DFT results

Crystal	Symmetry	Method	Remark	Formation energy [eV/atom]
trigonal BeCdSSe	P3m1	PBEsol+D3(BJ)	-	-0.60
tetragonal Ta3HfC4	P4/mmm	DFT-PBE	-	-0.75
TiMo2Pt	P42/mmc	r2SCAN+SOC	doubtful: it includes the strain energy of another functional's geometry	-0.34
hexagonal ordered Zr0.5Hf0.5NbN2	P-6m2	DFT (r2SCAN)	-	-1.56
Sc4SbP3	Pm-3m	LAK	doubtful: it includes the strain energy of another functional's geometry	-1.29
antiperovskite Ti3InC	Pm-3m	DFT (r2SCAN)	-	-0.68
Ta3Ag	Pm-3m	PBE+SOC	-	0.28
PdAs2	Pa-3	WC	doubtful: it includes the strain energy of another functional's geometry	-0.30